formula, space group, system, functional, remark, "activation energy for vacancy-mediated diffusion at equilibrium, referenced to the most stable site [eV]"
Rh, Fm-3m, cadmium impurity atoms dissolved, optB86b-vdW on r2SCAN geometries, the same calculation in r2SCAN missed its lab check on differences between solutes, 3.64